## Cs3RbAu2Sb2 in Pm
PBEsol results
bulk modulus: 15 GPa

## triclinic ZrRbKClI3Br2 in P1, triclinic
r2SCAN results
remark: doubtful
CBM effective mass: 1.65 m0

## tetragonal AuZr in P4/nmm, tetragonal
PBEsol results
remark: without LO-TO splitting
highest Γ-point phonon frequency: 216 1/cm

## pyrite-type lead dioxide
PBEsol results
ΔE_f: -0.9 eV per atom
measured: PbO2 (plattnerite, P42/mnm): formation enthalpy = -277.4 kJ/mol, or -0.9584 eV/atom (298.15 K)

## tetragonal HgBaSbH in P4/nmm, tetragonal
PBEsol results
bulk modulus: 41 GPa

## orthorhombic Al5Ag in Pmmm, orthorhombic
PET-OMat-S (machine-learned potential) results
V/N: 17 Å³ per atom

## tetragonal Hf2Ge in I4/mcm, tetragonal
HSE06 results
ΔE_f: -0.7 eV per atom

## tetragonal Al3GaN4 in I-42m, tetragonal
PBEsol results
elastic stiffness coefficient c33: 283.1 GPa
elastic stiffness coefficient c44: 171.9 GPa
ν_H: 0.256
calculated Vickers hardness (empirical relation): 17.46 GPa
polycrystalline longitudinal sound velocity: 9.373 km/s
transverse sound velocity v_t of the polycrystalline aggregate: 5.370 km/s

## AgBC4N4 in P-43m, +1.5% uniaxial strain along [111]
HSE06 results
computed bandgap energy: 6.0 eV

## cubic InAuHf in F-43m, cubic
r2SCAN results
ΔE_f: -0.5 eV per atom

## MgZnInSn in P3m1
optB86b-vdW results
computed bandgap energy: 0.0 eV

## monoclinic CaSrBaB2O6 in Cm, monoclinic
r²SCAN+D4 results
computed bandgap energy: 4.7 eV

## In2PbBr2I2 in C2/m, +2.4% biaxial strain in the (100) plane
GLLB-SC results
computed bandgap energy: 2.6 eV

## tetragonal Cu2Pt2La in P4/mmm, tetragonal
MACE-MPA-0 (machine-learned potential) results
elastic stiffness coefficient c44: 21.30 GPa
ν_H: 0.396
polycrystalline longitudinal sound velocity: 3.434 km/s
transverse sound velocity v_t of the polycrystalline aggregate: 1.425 km/s
Debye temperature from elastic constants: 179.8 K

## RhPt5 in C2/m
r2SCAN results
V/N: 15 Å³ per atom

## cubic InTi3N in Pm-3m, cubic, -2% biaxial strain parallel to (001)
r2SCAN results
ρ: 6.198 g/cm^3
mean distance to the closest neighbouring atom: 2.243 angstrom
shortest N–neighbor distance in the first coordination shell: 2.049 angstrom
first-shell N bond distance (max.): 2.174 angstrom
strain along the (001) plane normal: 3.978 %
measured: unstrained InTi3N (cubic, Pm-3m): density = 6.15 g/cm³ (X-ray density)